Simulation summary

| formula | symmetry | case | theory | remark | highest-frequency Γ mode without LO–TO splitting [cm⁻¹] |
|---|---|---|---|---|---|
| YI₃ | P6₃/m, #176 | - | GGA-PBEsol | without LO-TO splitting | 176 |
| ScTaN2O | P4mm | - | LDA | without LO-TO splitting | 743 |
| AuPbBi | P3m1 | - | MACE-MPA-0 (machine-learned potential) | without LO-TO splitting | 114 |
| MnCr₂SnO₆ | R3, #146 | - | rigid-ion Morse (force field) | without LO-TO splitting | 788 |
| S₂As₂O₉ | P2₁/c, #14 | under an applied pressure of 2 GPa | rVV10 | without LO-TO splitting | 1201 |
| GaAl₂N₃ | P3m1, #156 | - | GGA-PBEsol | without LO-TO splitting | 773 |
| Mn₅Co | Amm2, #38 | - | SevenNet-0 (machine-learned potential) | without LO-TO splitting | 260 |
| Pb2SnSiAs4 | I-42m | - | PET-MAD-S 1.6 (machine-learned potential) | without LO-TO splitting | 364 |
| Ti₆Co₅Cu | Immm, #71 | - | EAM (force field) | without LO-TO splitting | 299 |
| K₂ScAlF₄Cl₄ | I4/mmm, #139 | - | PET-MAD-S 1.6 (machine-learned potential) | without LO-TO splitting | 594 |
| C₄Br₆ | C2/m, #12 | - | MACE-MPA-0+D3(BJ) (machine-learned potential) | doubtful: it relaxed to a cell whose proportions differ from the given one's by over 8%; without LO-TO splitting | 2022 |
| SnF₄ | C2/c, #15 | under an applied pressure of 4 GPa | rVV10 | without LO-TO splitting | 513 |